First-principles data

DFT-PBEsol gives Pb$_{2}$SbI (P3m1, #156) (remark: without LO-TO splitting) a highest Γ-point phonon frequency of 116 1/cm.
rigid-ion Morse (force field) gives Mg2Sn2GeO8 (C2/m) (remark: without LO-TO splitting) a highest Γ-point phonon frequency of 811 1/cm.
PET-OMat-S (machine-learned potential) predicts that a sheet of TaS$_{2}$ (-1% biaxial strain in its plane) (remark: without LO-TO splitting) has a highest Γ-point phonon frequency of 392 1/cm.
DFT-PBE gives LaGaAl$_{2}$O$_{6}$ (R3, #146) (remark: without LO-TO splitting) a highest Γ-point phonon frequency of 698 1/cm.
DFT-PBE gives B20 CoGe (P2$_{1}$3, #198) (at 20 GPa) (remark: without LO-TO splitting) a highest Γ-point phonon frequency of 331 1/cm.
DFT-PBE gives NiMgZn$_{2}$ (P4/mmm, #123) (on the lattice of NiHgZn2) (remark: without LO-TO splitting) a highest Γ-point phonon frequency of 187 1/cm.
MACE-MPA-0 (machine-learned potential) gives Hf4WC5 (R-3m) (remark: without LO-TO splitting) a highest Γ-point phonon frequency of 685 1/cm.
DFT-PBEsol predicts that BaH$_{2}$ (Pnma, #62) (-1.2% uniaxial strain along [100]) (remark: without LO-TO splitting) has a highest Γ-point phonon frequency of 970 1/cm.
PET-OMAD-S (machine-learned potential) gives B3InN2As2 (P3m1) (remark: without LO-TO splitting) a highest Γ-point phonon frequency of 924 1/cm.
DFT-PBEsol gives Sc$_{3}$Ga$_{5}$BAl$_{3}$N$_{12}$ (P31m, #157) (-1% biaxial strain in the (10-10) plane) (remark: without LO-TO splitting) a highest Γ-point phonon frequency of 807 1/cm.
PET-OMAD-S (machine-learned potential) predicts that GePSe3 (P21/c) (remark: without LO-TO splitting) has a highest Γ-point phonon frequency of 465 1/cm.
PET-OMat-S (machine-learned potential) predicts that rock-salt ScAs (Fm-3m, #225) (+2% biaxial strain in the (001) plane, other dimensions held) (remark: without LO-TO splitting) has a highest Γ-point phonon frequency of 218 1/cm.
MACE-MPA-0 (machine-learned potential) predicts that Ta$_{3}$PbS$_{6}$ (P6$_{3}$/mcm, #193) (remark: without LO-TO splitting) has a highest Γ-point phonon frequency of 358 1/cm.
PET-OMat-S (machine-learned potential) predicts that InGaNSb (Pmm2, #25) (remark: without LO-TO splitting) has a highest Γ-point phonon frequency of 526 1/cm.
MEAM (force field) predicts that CoCu (R-3m) (remark: without LO-TO splitting) has a highest Γ-point phonon frequency of 231 1/cm.
SCC-DFTB (tight binding) predicts that lonsdaleite (C) (-1% biaxial strain in the (0001) plane) (remark: without LO-TO splitting) has a highest Γ-point phonon frequency of 1489 1/cm. Measurements on unstrained C (diamond, Fd-3m) find a highest zone-centre phonon of 1332 cm⁻¹ (single crystal, T2g, Raman).